formula  space group  system  functional  remark  result  experiment
Be3MgSeTe3  #160  -0.8% uniaxial strain along [0001]  RS-DDH  -  theoretical Eg 2.48 eV  -
MgHgO2  R-3m  -  SG4  -  frequency of the lowest Γ-point optical mode (negative values denote imaginary frequencies) 126.9 cm⁻¹; ε∞ (isotropic average) 5.429; n∞ (orientational average) 2.330; optical anisotropy Δn (ne − no) 0.308  -
ordered Ga0.5Sc0.5N  #12  -  PBEsol  -  theoretical lowest direct bandgap 1.286 eV  -
Ba2ZrS2Se2  I4/mmm  -  PBEsol  -  formation energy per atom -1.93 eV/atom  -
B3 BeTe  -  +1.5% uniaxial strain along [001]  GFN1-xTB (tight binding)  -  total energy per atom referenced to zero strain 1.604 meV per atom; uniaxial stress (tension positive) 1.618 GPa  -
Sc3Pt2Ga  #123  -  MACE-MPA-0 (machine-learned potential)  -  Hill-averaged shear modulus GH 41.03 GPa; polycrystalline Young's modulus (Hill) 109.3 GPa; elastic constant C11 144.7 GPa; elastic constant C12 103.8 GPa; elastic constant C13 86.05 GPa; elastic constant C33 137.4 GPa  -
KNa2VSe4  I-42m  -  r2SCAN+D3(BJ)  -  formation energy per atom -1.11 eV/atom  -
Ti2Ru  #164  -  PBEsol+SOC  -  magnetic moment per atom 0.29 μ_B/atom  -
In2O3  #148  +2.25% shear strain between [11-20] and [1-100]  PBEsol  -  total energy per atom referenced to zero strain 1.559 meV per atom; τ_shear 1.646 GPa  -
MgZn4Se5  R3m  -  HSE06  -  theoretical Eg 2.53 eV  -
ordered Cd0.5Mg0.5S  #123  -  LDA  -  V/N 18.1 Å³/atom  -
Cu3Sn  #194  +2% biaxial strain in the (0001) plane  r2SCAN+SOC  doubtful  total energy per atom referenced to zero strain 5.850 meV per atom  -
TiVNb2O8  Immm  -  r²SCAN  -  formation energy per atom -2.93 eV/atom  -
TaWN2  Cmc21  -  BEEF-vdW  -  V/N 10.7 Å³/atom  -
ordered Ga0.5Al0.5S  #187  -  LDA  -  frequency of the lowest Γ-point optical mode (negative values denote imaginary frequencies) 26.10 cm⁻¹; ε∞ (isotropic average) 6.566; n∞ (orientational average) 2.562; optical anisotropy Δn (ne − no) -0.302  -
Cu3Ni  I4/mmm  -  WC  -  theoretical Eg 0.00 eV  Cu0.75Ni0.25 (alloy, Fm-3m): band gap 0 eV (metallic, no gap)
YMn2Si2  #139  on the lattice of ScMn2Si2  r²SCAN  -  magnetic moment per atom 0.84 μ_B/atom  -
Sc4Pd3PtZn2  #8  -  HISS  -  V/N 18.1 Å³/atom  -
Ru5PtAl6  #12  -  MACE-MPA-0 (machine-learned potential)  -  Hill-averaged shear modulus GH 126.7 GPa; polycrystalline Young's modulus (Hill) 317.7 GPa; frequency of the highest optical mode at Γ in the computed cell 330.7 cm⁻¹; Voigt-Reuss-Hill Poisson ratio ν_VRH 0.254; aggregate compressional wave velocity VP 6.624 km/s; speed of sound (shear waves, polycrystal) 3.807 km/s  -
HfGeSe4  #88  -  PBEsol  -  frequency of the lowest Γ-point optical mode (negative values denote imaginary frequencies) 50.90 cm⁻¹  -
Co3Al  #225  -  PBEsol  -  V/N 11.0 Å³/atom  -
GaB2As3  #44  -  MS-PBEl  -  V/N 16.5 Å³/atom  -
CdZnGe  #63  -  PBEsol  doubtful: the cell's symmetry or starting geometry may have kept it from a lower structure  N(E) within ~0.2 eV of EF 0.345 states/eV per atom  -
Ti6GaO  #148  -  PBEsol  without LO-TO splitting  highest optical phonon frequency at Γ 553 cm⁻¹  -